First-principles data

- Co-doped Σ13 (431)[-111] symmetric tilt grain boundary in fcc Cu, Cu substitutional site, 1.6 Å off the boundary plane, 1 solute/0.98 nm²: r²SCAN (remark: this method missed its lab check) energy change on moving the solute from a substitutional site in bulk Cu to the segregation site 0.00 eV